A surface Hf atom (bonded to 5 O, and to 2 F of the adsorbate; 0.9 Å below the adsorbate-free surface's top heavy atom) beside intact adsorbed MoF6 on bare (001) surface of monoclinic HfO2 (coverage 0.95 per nm²) was studied in r2SCAN on r2SCAN+rVV10 geometries (remark: the surface is metastable, as it has a lower form; partly dissociated, with a bond stretched by over 18%; at best metastable, as a reacted form is lower; a bond of the surface opens), where its Hf Bader charge (ground state) equals 2.65 e and its atoms-in-molecules (AIM) charge on Hf with the core vacancy present and its charge counted equals 2.81 e.
Within r2SCAN+rVV10, HBr-covered tetragonal SrTiO3(001), SrO-terminated, at 5.0 HBr per nm², starting from the bare surface (1.21 nm² cell) (remark: a rebuilt layer, which a real surface needn't reach; from a provisional projection) is found to have a mean Br-Sr ICOHP for added Br bonded to 3 Sr of -1.01 eV and a mean BO(Br–Sr) by ICOBI, added Br bonded to 3 Sr of 0.16.
a 4-atom Ir nucleus on F-covered α-Al2O3(0001) with an areal density of 15.3 bridging F atoms per nm² (unreacted with the surface) was studied in HSE06+D3(BJ)//r2SCAN+rVV10 (remark: the same calculation in r2SCAN+rVV10 missed its lab check), where its energy of the heaped or upright form relative to the flat-lying form equals 0.03 eV.
Within HSE06 ΔSCF on r2SCAN geometries, Al-site Ti complexed with N-site C in wurtzite aluminium nitride (charge 0, atom: Al with 3 N at 1.90 to 1.91 Å and 1 C at 1.94 Å, 1.9 Å from the defect) (remark: such values missed their lab check, which had only other elements) is found to have an Al 2p core-electron binding energy shift (ΔCEBE) relative to the pristine lattice of -0.49 eV.
the loss of one I atom from adsorbed SiHI to the Co/Si-terminated CoSi2(110) surface, leaving SiH* and I* was studied in r2SCAN+rVV10//rev-vdW-DF2 (remark: the same calculation in rev-vdW-DF2 missed its lab check), where its Ea from the adsorbed reactant equals 0.22 eV.
The etch step NF3(g) → F (on 1 Ge) + NF2 (on 1 O) (NF3 breaking its N-F bond) on bare rutile GeO2(110) (1.07 nm² cell) was studied in transition-state theory on rev-vdW-DF2//r2SCAN+rVV10 (remark: not checked against measurements; sensitive to the slab's thickness), where its common logarithm of the rate in s⁻¹ per empty site for crossing the barrier from the gas at 1 Torr and 25 °C equals 1.0, its common logarithm of the rate in s⁻¹ per empty site for crossing the barrier from the gas at 1 Torr and 250 °C equals 1.1, its common logarithm of the rate in s⁻¹ per empty site for crossing the barrier from the gas at 1 Torr and 600 °C equals 1.4, its log10 of the rate constant in s⁻¹ for reaction from the adsorbed state at 25 °C equals 7.6, its log10 of the rate constant in s⁻¹ for reaction from the adsorbed state at 250 °C equals 9.4 and its log10 of the rate constant in s⁻¹ for reaction from the adsorbed state at 600 °C equals 10.3.
Within ωB97X-D3(BJ), gaseous Ti(N(CH3)2)2(HCOO)Cl is found to have a μ of 3.70 D.
gaseous GaMe(OtBu) (name: (tert-butoxo)(methyl)gallium) was studied in binary-encounter-Bethe (BEB) theory on G0W0 levels//ωB97X-D3(BJ) (remark: not checked against measurements), where its total ionisation cross section σ_ion for 50 eV electrons equals 19.0 Å², its total ionisation cross section σ_ion for 70 eV electrons equals 20.1 Å², its total ionisation cross section σ_ion for 100 eV electrons equals 19.7 Å², its total ionisation cross section σ_ion for 200 eV electrons equals 15.9 Å², its total ionisation cross section σ_ion for 500 eV electrons equals 9.57 Å² and its total ionisation cross section σ_ion for 1000 eV electrons equals 5.91 Å².